1. CoMo in P4/mmm, tetragonal: DFT-r2SCAN (remark: without LO-TO splitting) top optical phonon 239 cm⁻¹
2. WC-type HfS in P-6m2: DFT-r2SCAN volume 17.1 Å³ per atom
3. LuFrO2 in P63/mmc, hexagonal: PET-MAD-S 1.6 (machine-learned potential) elastic constant C44 21.68 GPa, Poisson's ratio (Hill average) 0.307, longitudinal speed of sound in a polycrystal 4.116 km/s, transverse speed of sound in a polycrystal 2.174 km/s, elastic Debye temperature 272.1 K
4. TiTaNb in I4mm: DFT-PBEsol energy of formation 0.05 eV per atom
5. Na2BaSrAs2 in P-4m2: HISS calculated smallest direct gap 2.034 eV, hole mass (harmonic mean over directions) 1.113 m_e, shear modulus (Hill average) 14.65 GPa, Young's modulus (Hill average) 37.83 GPa, elastic constant C11 49.81 GPa, elastic constant C12 24.92 GPa
6. PdTaS2 in R-3m, rhombohedral, constrained to the VPdS2 lattice: DFT-PBEsol mean distance to the nearest neighbour 2.216 Å, mean distance from the Ta site to its 6 nearest neighbours 2.376 Å
7. MgSrS2O8 in R-3, rhombohedral: DFT-r2SCAN static permittivity 8.3
8. Cu2ZnGeTe4 in I-42m, +1.5% uniaxial strain along [100]: DFT-HSE06 calculated smallest direct gap 0.540 eV, energy relative to the unstrained cell 0.838 meV/atom, uniaxial stress, positive in tension 0.733 GPa